Calculated properties

1. CdIn (R-3m), (02-21) surface: r2SCAN+rVV10 work function φ 4.03 eV
2. CaAl₃(NO₂)F₁₂ (No. 63): the Bethe-Salpeter equation for an X-ray absorption spectrum (on r2SCAN's bands) BSE absorption cross-section at the first N K-edge peak 15.39 Mb
3. lithium palladium copper hydride Li₂PdCuH₆ (No. 225), spin-orbit: if heavy: isotropic Eliashberg theory in r2SCAN T_c (iso. Eliashberg, r2SCAN, incl. any SOC correction) 25.2 K
4. strontium calcium mercury silicide Sr₃CaHgSi (No. 11): r2SCAN cell volume per atom 34.0 Å³/atom